Relaxed structures from a DFT study of C on O's site next to Hf on Al's site in Al2O3 (R-3c)

They can include metastable forms, forms that only their symmetry keeps from distorting, and reference structures, such as a clean host or a free molecule. Many lattices were held, and may come from another functional. Learned potentials proposed many of the starting structures, and made any amorphous part.

A supercell with the defect (31 Al, 1 C, 1 Hf and 47 O atoms, net moment 1 μB), relaxed in r2SCAN:
80
Lattice="4.7596 8.2438 0 9.5191 0 0 4.7596 -2.7479 -8.6642" pbc="T T T"
Al 9.512 0.011 -8.426
Al 14.262 0.029 -8.391
Al 11.928 4.12 -8.412
Al 16.644 4.101 -8.414
O 5.68 -1.38 -7.599
O 10.428 -1.374 -7.587
O 7.874 -0.112 -7.571
O 12.622 -0.096 -7.555
O 10.241 1.492 -7.584
O 15.001 1.498 -7.571
O 8.055 2.741 -7.562
O 12.829 2.747 -7.585
O 10.242 4.024 -7.613
O 15.004 4.007 -7.58
O 12.641 5.613 -7.562
O 17.387 5.602 -7.588
Al 7.132 1.373 -6.732
Al 11.896 1.377 -6.739
Al 9.526 5.492 -6.744
Al 14.287 5.491 -6.735
Al 11.92 -1.386 -6.26
Al 9.519 2.746 -6.252
Al 14.282 2.75 -6.255
Al 7.146 -1.378 -6.248
O 11.202 0.09 -5.485
O 11.2 2.671 -5.48
O 4.044 -1.495 -5.426
O 8.804 -1.497 -5.424
O 6.395 0.109 -5.442
O 8.585 1.362 -5.431
O 13.372 1.379 -5.41
O 6.41 2.631 -5.413
O 8.799 4.228 -5.418
O 13.557 4.234 -5.419
O 10.981 5.499 -5.427
O 15.749 5.475 -5.441
Al 9.575 -0.019 -4.652
Al 4.77 -0.005 -4.575
Al 7.14 4.114 -4.574
Al 11.901 4.126 -4.575
Al 7.143 1.367 -4.096
Al 11.96 1.394 -4.113
Al 9.519 5.503 -4.116
Al 14.279 5.468 -4.103
C 10.208 1.375 -3.362
O 7.922 -0.091 -3.299
O 3.33 -0.01 -3.261
O 12.663 2.891 -3.258
O 10.458 4.187 -3.251
O 7.882 5.369 -3.266
O 12.632 5.377 -3.256
O 15.076 6.894 -3.298
O 10.219 6.975 -3.259
O 5.492 1.263 -3.246
O 7.824 2.883 -3.242
O 5.677 4.121 -3.247
Al 4.766 2.75 -2.408
Al 9.492 2.885 -2.403
Al 7.204 6.838 -2.43
Al 11.827 6.807 -2.415
Al 4.763 0.01 -1.929
Hf 9.512 0.097 -1.923
Al 7.112 4.128 -1.926
Al 11.91 4.109 -1.927
O 6.406 -0.116 -1.072
O 4.038 1.494 -1.083
O 6.195 2.766 -1.069
O 4.026 4.002 -1.071
O 8.774 4.057 -1.089
O 6.41 5.621 -1.084
O 11.142 5.586 -1.085
O 13.273 6.753 -1.062
O 8.625 6.86 -1.091
O 1.798 -0.114 -1.047
O 8.675 1.63 -0.978
O 10.97 2.773 -1.038
Al 2.415 1.411 -0.208
Al 7.067 1.394 -0.194
Al 4.761 5.468 -0.22
Al 9.518 5.502 -0.236

A supercell with the defect (31 Al, 1 C, 1 Hf and 47 O atoms, net moment 1 μB), relaxed in HSE06:
80
Lattice="4.7596 8.2438 0 9.5191 0 0 4.7596 -2.7479 -8.6642" pbc="T T T"
Al 9.512 0.011 -8.425
Al 14.263 0.029 -8.39
Al 11.927 4.121 -8.411
Al 16.644 4.101 -8.412
O 5.68 -1.38 -7.598
O 10.428 -1.374 -7.588
O 7.874 -0.112 -7.571
O 12.622 -0.096 -7.556
O 10.241 1.492 -7.584
O 15.001 1.498 -7.571
O 8.055 2.74 -7.561
O 12.83 2.747 -7.586
O 10.242 4.024 -7.614
O 15.004 4.006 -7.58
O 12.641 5.613 -7.563
O 17.387 5.602 -7.587
Al 7.132 1.374 -6.732
Al 11.896 1.377 -6.741
Al 9.526 5.492 -6.744
Al 14.287 5.491 -6.736
Al 11.921 -1.387 -6.259
Al 14.282 2.75 -6.254
Al 7.146 -1.378 -6.247
Al 9.52 2.746 -6.249
O 11.204 0.089 -5.487
O 11.201 2.673 -5.482
O 4.045 -1.495 -5.427
O 8.805 -1.496 -5.423
O 6.396 0.109 -5.441
O 8.585 1.362 -5.43
O 13.372 1.38 -5.409
O 6.41 2.63 -5.413
O 8.799 4.229 -5.418
O 13.558 4.235 -5.419
O 10.982 5.499 -5.427
O 15.749 5.475 -5.44
Al 9.579 -0.019 -4.655
Al 4.769 -0.004 -4.576
Al 7.14 4.114 -4.575
Al 11.901 4.127 -4.577
Al 7.144 1.367 -4.094
Al 11.961 1.397 -4.112
Al 9.519 5.503 -4.116
Al 14.279 5.468 -4.101
C 10.209 1.373 -3.362
O 7.922 -0.091 -3.293
O 3.33 -0.01 -3.261
O 12.664 2.893 -3.257
O 10.46 4.189 -3.252
O 7.881 5.369 -3.266
O 12.632 5.377 -3.256
O 15.074 6.895 -3.294
O 10.217 6.975 -3.259
O 5.492 1.263 -3.246
O 7.824 2.883 -3.243
O 5.677 4.122 -3.247
Al 4.767 2.75 -2.409
Al 9.494 2.886 -2.406
Al 7.204 6.838 -2.432
Al 11.823 6.805 -2.416
Al 4.762 0.01 -1.927
Hf 9.506 0.093 -1.922
Al 7.112 4.128 -1.925
Al 11.911 4.109 -1.926
O 6.405 -0.117 -1.071
O 4.038 1.495 -1.082
O 6.194 2.766 -1.07
O 4.027 4.001 -1.071
O 8.775 4.055 -1.091
O 6.41 5.621 -1.084
O 11.142 5.586 -1.086
O 13.273 6.752 -1.061
O 8.623 6.86 -1.091
O 1.793 -0.112 -1.049
O 8.676 1.625 -0.977
O 10.971 2.773 -1.039
Al 2.415 1.412 -0.21
Al 7.067 1.394 -0.194
Al 4.761 5.466 -0.22
Al 9.517 5.502 -0.238

A supercell with the defect (31 Al, 1 C, 1 Hf and 47 O atoms, net moment 1 μB), relaxed in PBEsol:
80
Lattice="4.7596 8.2438 0 9.5191 0 0 4.7596 -2.7479 -8.6642" pbc="T T T"
Al 9.512 0.012 -8.422
Al 14.262 0.031 -8.389
Al 11.929 4.119 -8.409
Al 16.645 4.103 -8.413
O 5.68 -1.38 -7.6
O 10.428 -1.374 -7.585
O 7.874 -0.112 -7.57
O 12.621 -0.1 -7.555
O 10.242 1.493 -7.582
O 15.001 1.5 -7.571
O 8.058 2.743 -7.564
O 12.831 2.745 -7.583
O 10.242 4.022 -7.613
O 15.004 4.006 -7.58
O 12.638 5.614 -7.564
O 17.386 5.603 -7.589
Al 7.131 1.375 -6.736
Al 11.897 1.375 -6.74
Al 9.525 5.492 -6.746
Al 14.285 5.49 -6.737
Al 11.919 -1.388 -6.256
Al 14.282 2.75 -6.251
Al 7.145 -1.378 -6.247
Al 9.52 2.745 -6.248
O 11.203 0.091 -5.48
O 11.201 2.67 -5.478
O 4.045 -1.496 -5.426
O 8.803 -1.501 -5.424
O 6.396 0.111 -5.443
O 8.583 1.362 -5.431
O 13.371 1.378 -5.41
O 6.411 2.63 -5.413
O 8.799 4.229 -5.417
O 13.556 4.234 -5.419
O 10.98 5.498 -5.426
O 15.747 5.474 -5.44
Al 4.771 -0.005 -4.577
Al 9.57 -0.021 -4.649
Al 7.139 4.114 -4.575
Al 11.901 4.125 -4.575
Al 7.146 1.367 -4.094
Al 11.958 1.39 -4.108
Al 9.519 5.503 -4.114
Al 14.278 5.468 -4.101
C 10.2 1.38 -3.372
O 7.929 -0.097 -3.307
O 3.331 -0.011 -3.259
O 12.662 2.891 -3.257
O 7.88 5.367 -3.265
O 12.632 5.374 -3.255
O 15.075 6.898 -3.298
O 10.218 6.976 -3.258
O 5.494 1.261 -3.246
O 7.821 2.884 -3.241
O 5.677 4.122 -3.247
O 10.461 4.188 -3.249
Al 4.767 2.749 -2.41
Al 9.49 2.883 -2.404
Al 7.201 6.84 -2.431
Al 11.83 6.807 -2.416
Al 4.763 0.009 -1.926
Hf 9.516 0.104 -1.927
Al 7.112 4.129 -1.923
Al 11.91 4.108 -1.925
O 1.798 -0.117 -1.051
O 6.409 -0.118 -1.073
O 4.039 1.495 -1.083
O 6.194 2.766 -1.068
O 4.028 4.001 -1.071
O 8.774 4.057 -1.086
O 6.412 5.623 -1.083
O 11.146 5.586 -1.083
O 13.278 6.759 -1.07
O 8.625 6.859 -1.089
O 8.674 1.633 -0.984
O 10.967 2.773 -1.038
Al 2.413 1.411 -0.212
Al 7.067 1.392 -0.195
Al 4.763 5.471 -0.223
Al 9.519 5.503 -0.237

A supercell with the defect (31 Al, 1 C, 1 Hf and 47 O atoms, net moment 1 μB), relaxed in RPBE:
80
Lattice="4.7596 8.2438 0 9.5191 0 0 4.7596 -2.7479 -8.6642" pbc="T T T"
Al 9.512 0.012 -8.422
Al 14.261 0.031 -8.39
Al 11.93 4.119 -8.409
Al 16.645 4.101 -8.413
O 5.675 -1.381 -7.603
O 10.424 -1.374 -7.584
O 7.876 -0.108 -7.57
O 12.622 -0.096 -7.554
O 10.244 1.49 -7.581
O 15.004 1.496 -7.572
O 8.054 2.742 -7.562
O 12.827 2.745 -7.584
O 10.244 4.027 -7.616
O 15.006 4.01 -7.58
O 12.641 5.611 -7.563
O 17.39 5.599 -7.591
Al 7.131 1.374 -6.734
Al 11.897 1.376 -6.738
Al 9.526 5.492 -6.747
Al 14.286 5.49 -6.736
Al 11.919 -1.387 -6.256
Al 14.282 2.75 -6.252
Al 7.146 -1.378 -6.246
Al 9.52 2.745 -6.247
O 11.2 0.088 -5.479
O 11.198 2.675 -5.479
O 4.043 -1.492 -5.427
O 8.802 -1.496 -5.423
O 6.392 0.107 -5.444
O 8.587 1.362 -5.429
O 13.374 1.38 -5.409
O 6.409 2.633 -5.413
O 8.797 4.226 -5.418
O 13.555 4.23 -5.419
O 10.984 5.498 -5.427
O 15.752 5.474 -5.441
Al 4.769 -0.003 -4.577
Al 9.572 -0.02 -4.643
Al 7.139 4.114 -4.576
Al 11.901 4.125 -4.575
Al 7.147 1.367 -4.094
Al 11.953 1.391 -4.107
Al 9.519 5.503 -4.115
Al 14.278 5.468 -4.101
C 10.203 1.381 -3.369
O 7.925 -0.098 -3.308
O 3.326 -0.009 -3.26
O 12.663 2.886 -3.256
O 10.457 4.188 -3.251
O 7.883 5.369 -3.266
O 12.635 5.377 -3.256
O 15.079 6.895 -3.299
O 10.219 6.973 -3.259
O 5.496 1.265 -3.246
O 7.824 2.88 -3.242
O 5.674 4.122 -3.247
Al 4.767 2.749 -2.41
Al 9.491 2.882 -2.408
Al 7.204 6.839 -2.432
Al 11.828 6.805 -2.417
Al 4.764 0.009 -1.927
Hf 9.515 0.103 -1.917
Al 7.112 4.129 -1.923
Al 11.91 4.107 -1.925
O 1.805 -0.112 -1.051
O 6.408 -0.115 -1.074
O 4.039 1.492 -1.082
O 6.197 2.767 -1.068
O 4.025 4.004 -1.07
O 8.773 4.061 -1.088
O 6.409 5.62 -1.084
O 11.143 5.581 -1.084
O 13.278 6.751 -1.069
O 8.63 6.859 -1.09
O 8.666 1.636 -0.985
O 10.971 2.77 -1.041
Al 2.416 1.413 -0.21
Al 7.064 1.392 -0.194
Al 4.764 5.468 -0.221
Al 9.519 5.503 -0.237
